DFT results

Calculations on an O atom (bonded to 4 In; 3.31 Å from the defect) at an O vacancy holding two H (charge +2; as one H on metal and a hydroxyl; the missing O was bonded to 3 In; nearest metals In at 2.0 Å, In at 2.1 Å, In at 2.3 Å, Zn at 3.4 Å and In at 3.6 Å) in amorphous In-Zn oxide (In:Zn = 5:1) with DFT (r2SCAN) (remark: such values missed their lab check; a learned potential made the glass) yield a ¹⁷O QCC (C_Q) of 3.00 MHz and an electric field gradient asymmetry parameter of 0.67.
With LAK on r2SCAN geometries, we obtain for an O atom (bonded to 3 In; 3.83 Å from the defect) at an O vacancy (charge +2; the missing O was bonded to 3 In; nearest metals In at 2.3 Å, In at 2.4 Å, In at 2.8 Å, In at 3.6 Å and In at 3.6 Å) in In-Ga-Zn oxide (amorphous, 4:1:1 metal atomic ratio) (remark: such values missed their lab check; a learned potential made the glass; includes a lasting rearrangement of the glass) a ¹⁷O QCC (C_Q) of 5.36 MHz.